First-principles data

| Formula | System | Method | Remark | In 1s binding energy shift in the initial-state approximation, relative to the In mean in the pristine film [eV] | In 1s binding energy shift in the initial-state approximation, relative to the same atom without the defect [eV] |
|---|---|---|---|---|---|
| a-InGaZnO (In:Ga:Zn = 1:2:1) | In atom (with a share of the trapped electrons; neighbours O at 2.13, 2.16, 2.16 and 2.58 Å; nearest metal Zn at 2.59 Å; 2.55 Å from the defect) at an O vacancy holding one H (charge -1; as H on metal; the missing O was bonded to 1 In, 1 Ga and 1 Zn; nearest metals Ga at 1.8 Å, Zn at 2.1 Å, In at 2.6 Å, Zn at 3.0 Å and Ga at 3.2 Å) | r2SCAN | not checked against measurements; a learned potential made the glass; it may ionize in a larger cell; metals trap two of the electrons, and in HSE06 such forms are almost never as stable as charge +1; without the cell's charged background, about 0.2 eV higher per unit of positive charge; with the core hole its sign may differ | -0.20 | -0.41 |
| amorphous In-Ga oxide (In:Ga = 1:1) | In atom (bonded to 5 O; 3.74 Å from the defect) at interstitial H (charge +1; as a hydroxyl; nearest metals Ga at 2.3 Å, Ga at 2.5 Å, In at 2.7 Å, In at 2.8 Å and Ga at 3.3 Å) | r2SCAN | not checked against measurements; a learned potential made the glass; includes a lasting rearrangement of the glass; without the cell's charged background, about 0.2 eV higher per unit of positive charge; with the core hole its sign may differ | -0.01 | 0.01 |